DFT results

Compound & Space group & Theory & Density of states within about 0.2 eV of the Fermi level [states/eV per atom] \\
\hline
orthorhombic Pd3Au3Cu2 & Immm, No. 71 & DFT-HSE06 & 0.178 \\